DFT results

We ran r2SCAN meta-GGA on InAu10Ba (No. 47) and found that its colour CIELAB (L*) is 80, its colour CIELAB (a*) is 2, its colour CIELAB (b*) is 9 and its colour CIELAB (C*) is 9. We ran r2SCAN+U on Sr2NiPdO5 (Cmc21) and found that its hole mass (along c) is 1.6 m_e, its hole mass (along b) is 4.1 m_e and its hole mass (along a) is 8.3 m_e.